Formula	Space group	System	Method	Remark	Result
1T-platinum diselenide	-	uniaxial ε_[11-20] = +1.5%, ε<sub>⊥</sub> = 0	vdW-DF2	-	min. optical phonon freq. at Γ (imag. as negative) 135.5 cm-1
C7Si	R3m	-	PET-OMat-S (machine-learned potential)	without LO-TO splitting	highest optical phonon frequency at Γ 1260 cm-1